r²SCAN+rVV10 run on (0001)-oriented wurtzite AlN between shorted (111)-oriented platinum electrodes, 8 cation planes thick, fcc Pt strained to fit the film, abrupt single-domain model, with 2/3 N added for each outermost cation at its top interface, polarized away from the top interface, planes counted from the interface that the polarization points away from (remark: not checked against measurements; an electrode reconstructed) finished: average cation Bader charge in cation layer 7 = 2.40 e, average cation Bader charge in cation layer 8 = 2.35 e
r²SCAN on HSE06 geometries run on rutile GeO2 (P42/mnm), Zn on Ge's site, charge +1, spin 3/2, about C2h symmetry, nucleus: O with 2 Ge at 1.86 Å and 1 Zn at 1.95 Å, 2.84 Å from the atom with the most spin, mean of 2 alike finished: electric quadrupole interaction constant eQV_zz/h of O-17 = 7.23 MHz, integrated spin magnetization in the atom's Voronoi volume = 0.111 electrons
harmonic transition-state theory on RPBE//rev-vdW-DF2 run on surface step CH₂C(O)CHCHCHCH* + O* → CH₂C(O)CHCHCHC* + OH* on the (111) face of platinum finished: common logarithm of the rate constant of the forward reaction in s⁻¹ per site, at 200 °C and unit coverages = -3.5, common logarithm of the rate constant of the forward reaction in s⁻¹ per site, at 300 °C and unit coverages = -0.6, common logarithm of the rate constant of the forward reaction in s⁻¹ per site, at 400 °C and unit coverages = 1.4, log10(k_rev/s⁻¹) at 300 °C, per site at unit coverages = 1.7
r²SCAN+rVV10 on rescaled rev-vdW-DF2 geometries run on Ga in place of one Si atom 4.5 Å below the Mo/Si-terminated tetragonal MoSi2(110) surface (remark: the same calculation in rev-vdW-DF2 missed its lab check on pure metals) finished: Ga-on-Si defect formation energy E_f (chemical potentials: gas-phase GaH₃ − 3/2 H₂ for Ga, elemental solid for Si) = -0.96 eV
transition-state theory on RPBE//r²SCAN+rVV10 run on Si(100)-(2×1), with one NH2 and one H on each dimer, and every NH2 on the same side of the row, etch step (*Si)2(*SiH)Si(NH2) + HF(g) + H2O(g) → (*Si)(*SiH)SiF(NH2) + *SiH + H2O(g) (HF breaking the Si-Si back bond, with H2O as the proton's relay), 1.18 nm² cell (remark: r2SCAN+rVV10 missed its lab check on barriers) finished: log10 k (k in s⁻¹, reaction from the adsorbed state, 25 °C) = -22.4, log10 k (k in s⁻¹, reaction from the adsorbed state, 250 °C) = -7.2, log10 k (k in s⁻¹, reaction from the adsorbed state, 600 °C) = 1.0
r²SCAN with a full core hole run on amorphous mixed oxide of indium, gallium and zinc in the atomic proportions 4:2:3, O atom (neighbours Zn at 1.91 Å (which has 4 O), In at 2.11 Å (5 O), In at 2.14 Å (6 O), Zn at 2.26 Å (5 O)), defect-free, melt-quenched sample 5, broadened by 1 eV, energy scale aligned to the experimental peak of ZnO (remark: such values missed their lab check; a learned potential made the glass) finished: rising-edge energy at 0.25 Mb in the O K-edge absorption spectrum = 531.58 eV, center of gravity of the O K-edge absorption from 528 to 548 eV = 538.60 eV, location of the 1st of 2 maxima in the O K-edge absorption cross-section = 534.3 eV, O K-edge XAS peak position (peak 2 of 2) = 540.3 eV
DD-PBE0 on HSE06 geometries run on zinc-blende GaAs (#216), titanium dopant on a gallium site (Ti_Ga), charge 0, spin 1/2, about D2d symmetry, nucleus: Ga with 4 As at 2.45 to 2.46 Å, 4.01 Å from the atom with the most spin, mean of 4 alike finished: integrated spin magnetization in the atom's Voronoi volume = -0.002 electrons
LAK on r²SCAN geometries run on cubic ZnS (F-43m) with Ga on 6.25% of the Zn sites (1.6×10²¹ cm⁻³), periodic array of neutral dopants, at the undoped r2SCAN lattice, no spin-orbit coupling (remark: not checked against measurements; the conduction band edge is ill-defined) finished: shift of the lowest majority-spin component of the split CBM relative to the undoped CBM = -0.787 eV, spectral weight of the lowest CBM-derived majority-spin level = 49 %, doping-induced shift of the second-lowest sublevel of the split conduction band edge (majority spin) = 0.436 eV, spectral weight of level 2 (second-lowest in energy) of the split conduction band edge, majority spin = 50 %
DFT (r2SCAN) run on amorphous mixed oxide of indium, gallium and zinc in the atomic proportions 1:4:1, Ga atom (bonded to 5 O; 3.72 Å from the defect) at an O vacancy with one H 2.6 Å away (charge -1; as H on metal; the missing O was bonded to 1 In and 2 Ga; the metals nearest to the vacant site are Ga at 1.4 Å, In at 1.9 Å, Ga at 2.1 Å, Zn at 3.1 Å and Ga at 3.4 Å) (remark: such values missed their lab check; a learned potential made the glass; metals trap two of the electrons, and in HSE06 such forms are almost never as stable as charge +1) finished: ⁷¹Ga quadrupolar coupling constant C_Q = 10.6 MHz, quadrupolar asymmetry parameter η_Q = 0.56
HSE06 on r²SCAN+rVV10 geometries run on ZrSSe/GaSe van der Waals bilayer in AbbA BaC stacking, upper ZrSSe layer with Se facing GaSe, S facing vacuum and Zr in between, site order bottom to top, uppercase = anion, coherently strained layers (remark: not checked against measurements) finished: E_VBM − E_vac (top-side vacuum, k at 0.18 of Γ→K) = -6.153 eV, fraction of the VBM state localized on layer 1 from the bottom = 88 %, fraction of the VBM state localized on layer 2 from the bottom = 12 %, M-valley conduction band edge E_c relative to the vacuum level on the upper side = -4.947 eV, share of the CBM partial charge density in layer 1 from the bottom = 0.00 %, share of the CBM partial charge density in layer 2 from the bottom = 100 %
r²SCAN+rVV10 run on α-cristobalite SiO₂(101) with a single-silanol density of 4.9 nm⁻², band of the bend of CH bonded to two C and Ir (the 6th highest in wavenumber of 8 such; one mode per cell) at the reacting site after the step O-H* + Ir(EtCp)(cod) → O-Ir(cod)* + EtCpH (cod = 1,5-cyclooctadiene), in-plane cell area of 1.6 nm² (remark: the product may have lower forms) finished: fraction of the band's vibrational character from the assigned motion = 59 %
PBE0-D3(BJ)//ωB97X-D3(BJ) run on gas-phase protolysis MnCp2 + CH3C(O)OH → Mn(CH3C(O)O)Cp + CpH (remark: the same calculation in ωB97M-V missed its lab check on transition metals' reaction enthalpies; a ground state's spin is unsure) finished: heat of reaction ΔH at 298 K = -30.0 kJ/mol
DD-PBE0 on HSE06 geometries run on HfO₂ (#29), silicon–vacancy defect pair (Si_Hf–Va_O), charge -1, spin 1/2, on the O site with 3 Hf at a mean 2.10 Å, about C1 symmetry, nucleus: O with 3 Hf at 2.02 to 2.09 Å, 3.05 Å from the atom with the most spin (remark: the electron may be partly the host's own; the sign means little, as η is near 1) finished: electric quadrupole interaction constant eQV_zz/h of O-17 = -0.90 MHz
binary-encounter-Bethe (BEB) theory on Hartree-Fock orbitals with an ωB97M-V threshold run on gaseous SiF3(OiPr), name: trifluoro(isopropoxy)silane (remark: this method missed its lab check) finished: peak electron-impact TICS = 13.2 Å²
PBEsol on HSE06 geometries run on m-ZrO₂, barium dopant on a zirconium site (Ba_Zr), q = -1, S = 1/2, approximately C1 symmetry (remark: this charge is never the stable one) finished: net spin magnetization summed over all Ba sites = 0.03 electrons, net spin magnetization summed over all O sites = 0.99 electrons, net spin magnetization summed over all Zr sites = -0.01 electrons
DFT (r2SCAN) run on hexagonal GaN, phosphorus–fluorine defect pair (P_N–Fᵢ), charge -1, Cs symmetry, local vibrational mode: the 9th highest of 9, mainly a stretch of Ga-F, in a phonon gap (remark: the structure may be metastable in r2SCAN) finished: kinetic energy distribution (KED) fraction for the F atom in the defect = 0.25, kinetic energy fraction of the mode localized on the larger contributor of the 2 Ga neighbors at 1.95 Å from the defect F = 0.05, mode KE fraction on one Ga at 1.95 Å from defect F (lower of 2 values) = 0.04, fraction of the mode's kinetic energy on a Ga atom 2.12 Å from the defect's F atom = 0.04, tilt of the defect F atom's oscillation direction away from the c-axis = 58 deg
collision-limit rate theory on r²SCAN-D4//ωB97X-D3(BJ) run on the gas-phase abstraction Al(CH3CH(CH3)O)(CH3)2 + Br → Al(CH3CH(CH2)O)(CH3)2 + HBr (remark: no saddle was found, and the real rate may be far lower; the pair may be trapped as a complex) finished: log10 k_∞ at 100 °C (upper limit, k_∞ in cm³ molecule⁻¹ s⁻¹) = -14.3, log10 k_∞ at 200 °C (upper limit, k_∞ in cm³ molecule⁻¹ s⁻¹) = -12.9, log10 k_∞ at 300 °C (upper limit, k_∞ in cm³ molecule⁻¹ s⁻¹) = -12.0, log10 k_∞ at 400 °C (upper limit, k_∞ in cm³ molecule⁻¹ s⁻¹) = -11.3
DFT (r2SCAN) run on SnS-type SnSiSSe monolayer with an upper Si–Se sublayer and a lower Sn–S sublayer, diagonal polar distortion, relaxed lattice parameters (remark: not checked against measurements; the gap closes away from the polar form, so it's sensitive to the k-mesh) finished: E − E_polar = 128.88 meV per 4-atom cell
HISS run on rutile TiO₂, nickel dopant on a titanium site (Ni_Ti), M_tot = 2 μ_B at q = +2, M_tot = 1 μ_B at q = +1 (remark: the same atoms are lower as another defect; the spin is unsure; one charge is never the lowest (negative U); depends on the cell's size; from an extrapolated curve; such barriers missed their lab check, and real ones can be far lower) finished: ΔE_b for electron capture, q = +2 (classical, from potential energy curves along the configuration coordinate) = 1.25 eV
DFT (LDA) run on rutile cell of 8 TiO₂ formula units with 1 Ti replaced with Mg and 1 O atom removed, lowest-energy config. found, fully strained (110) epi film on SnO₂, SG P1 (remark: not checked against measurements; for one orientation of the dopants; the film keeps a shear from its dopants' order) finished: ε_in-plane imposed through the basal lattice constant (tensile strain positive) = 3.50 %, in-plane epitaxial strain applied through c (positive for tension) = 8.13 %
DFT-PBEsol run on hydroxylated α-Al₂O₃(0001) surface with 15.3 bridging OH groups per nm², band of the bend of OH bonded to two Al (the higher in wavenumber of 2 such; one mode per cell) at the reacting site after the step O-H* + Ru(EtCp)2 → O-Ru(EtCp)* + EtCpH, in-plane cell area of 1.4 nm² (remark: such values missed their lab check in r2SCAN+rVV10; the product may have lower forms; less sure, as it couples to atoms that were held) finished: band position (harmonic approximation) = 772 1/cm
PBEsol ΔSCF on r²SCAN+rVV10 geometries run on adsorbate-free Ag(111), surface Ag atom (bonded to 9 Ag, and to Zn of the adsorbate; level with the adsorbate-free surface's top heavy atom; one of 3 alike) beside the adsorbed product of the step ZnEt2 → ZnEt* + Et*, 0.87 nm⁻² coverage (remark: its lab check passed, but had no case like this; the product may have lower forms) finished: E_B(Ag 3d5/2) (E_F = 0, calibrated to one experimental line) = 368.30 eV, binding energy offset of the silver 3d5/2 photoemission peak from the substrate's own peak = -0.01 eV
DFT (r2SCAN) run on wurtzite AlN with 4.17% Sr and 4.17% Zr on the cation sublattice, zero stress, one Al₄₄Sr₂Zr₂N₄₈ SQS supercell, coherent switching path through the planar layered-hexagonal structure (remark: the same calculation in r2SCAN+rVV10 missed its lab check; real films switch at far lower fields) finished: intrinsic coercive field for forward switching, from the steepest slope of the energy path = 30.4 MV/cm, intrinsic E_c from the steepest slope of the path (backward) = 29.8 MV/cm
r²SCAN-D4/SMD//B3LYP-D4 run on cleavage of the Si–Ge bond by aqueous F⁻ in the Si(GeH₃)(OH)₂-GeH₃ cluster model of SiGe, plus 6 explicit H2O, etchant conc. 1 M, proceeding associatively (remark: this method missed its lab check) finished: relative free energy of the product complex (PC) at 25 °C, with the sum of the isolated reactants set to zero = -75.5 kJ/mol